zinc-blende boron monophosphide (space group F-43m), chlorine interstitial by r2SCAN meta-GGA -> shortest Cl–B bond length, q = +1 1.71 Å, shortest Cl–B bond length, q = 0 1.70 Å
zinc-blende boron nitride, chlorine-on-nitrogen substitution by HSE06 hybrid DFT -> shortest Cl–B bond length, q = -1 1.78 Å, displacement of Cl from the lattice site in charge state -1 0.01 Å, shortest Cl–B bond length, q = -2 1.77 Å, displacement of Cl from the lattice site in charge state -2 0.01 Å
monoclinic B4C (tetraboron carbide) (space group Cm), chlorine interstitial by HSE06 hybrid DFT (remark: this charge state isn't settled) -> shortest Cl–B bond length, q = +1 1.64 Å, shortest Cl–B bond length, q = -2 1.71 Å, shortest Cl–B bond length, q = -3 1.67 Å
cubic boron monoarsenide, chlorine-on-arsenic substitution by HSE06 hybrid DFT -> shortest Cl–B bond length, q = +2 2.20 Å, displacement of Cl from the lattice site in charge state +2 0.08 Å, shortest Cl–B bond length, q = 0 1.96 Å, displacement of Cl from the lattice site in charge state 0 0.35 Å